Crystal; Symmetry; System; Functional; Remark; Result
Ca6Mg5Al; C2/m; neutral Mg vacancy (site 3 of 3), 24-atom cell; optB88-vdW; -; density of electronic states g(E) within roughly 0.4 eV on either side of the Fermi level 0.745 states/eV per atom
ZrSc7Pt4Zn2; Cm; middle pair; GGA-PBEsol; -; "density of electronic states g(E) within roughly 0.4 eV on either side of the Fermi level 0.774 states/eV per atom; pair interaction energy E_int (negative values indicate attraction) -0.149 eV"
inverse spinel NiCo2O4; Imma; zinc at the cobalt position (6-fold site), 1/8 substitution; HSE; doubtful: the run may have ended in a false, metastable or unconverged electronic or spin state; "density of electronic states g(E) within roughly 0.4 eV on either side of the Fermi level 0.089 states/eV per atom; degree of spin polarisation around E_F 89.27 %"
YCuIn5; P4/mmm; neutral yttrium self-interstitial, cell size N_atoms = 28; N12; -; density of electronic states g(E) within roughly 0.4 eV on either side of the Fermi level 0.403 states/eV per atom
Ag12Zn3Ga; P4/mmm; -; optPBE-vdW; -; density of electronic states g(E) within roughly 0.4 eV on either side of the Fermi level 0.288 states/eV per atom
Sr3Zn3Al; P-1; neutral zinc monovacancy (next to 2 Zn), cell size N_atoms = 28; TM; -; density of electronic states g(E) within roughly 0.4 eV on either side of the Fermi level 0.723 states/eV per atom
Si2C; I41/amd; germanium at the carbon position, 1/10 substitution; HSE; -; density of electronic states g(E) within roughly 0.4 eV on either side of the Fermi level 0.074 states/eV per atom
ZrTe2; P63mc; -; LDA; -; density of electronic states g(E) within roughly 0.4 eV on either side of the Fermi level 0.356 states/eV per atom
D022 VAl3; -; silver at the aluminum position (site 1 of 2), 1/27 substitution; HSE; -; density of electronic states g(E) within roughly 0.4 eV on either side of the Fermi level 0.314 states/eV per atom
MoN; Pm-3m; carbon at the nitrogen position, 1/12 substitution; HISS; -; density of electronic states g(E) within roughly 0.4 eV on either side of the Fermi level 0.247 states/eV per atom
Ir3InAl2; P4/mmm; silicon at the indium position, 1/4 substitution; HLE17; doubtful; density of electronic states g(E) within roughly 0.4 eV on either side of the Fermi level 0.263 states/eV per atom
ZrPt6Cu; P4/mmm; -; GGA-PBEsol; -; density of electronic states g(E) within roughly 0.4 eV on either side of the Fermi level 0.769 states/eV per atom